r2SCAN predicts that Sc<sub>2</sub>ZnSn in No. 123 has a highest magnon speed of 25 km/s.
r2SCAN + SOC gives MgFeRh<sub>4</sub>Ga<sub>2</sub> in No. 123 a local orbital moment on Fe for spin quantisation along the c axis of 0.057 μ_B, a local orbital moment on Rh for spin quantisation along the c axis of 0.015 μ_B, a m<sub>orb</sub>(Fe) for M ∥ a of 0.057 μ_B and a m<sub>orb</sub>(Rh) for M ∥ a of 0.014 μ_B.
r2SCAN with HSE06 band edges gives interstitial Nb in LuNbO4 in P2/c (in the growth that favours it most) a defect formation energy E^f for a mid-gap Fermi level of 0.49 eV.
r2SCAN with HSE06 band edges predicts that Al replacing Ti (Al<sub>Ti</sub>) in TiGeO<sub>4</sub> in No. 14 (at the chemical potential limit most favorable to the defect) has a defect formation energy at the valence band maximum (q = 0) of 1.37 eV.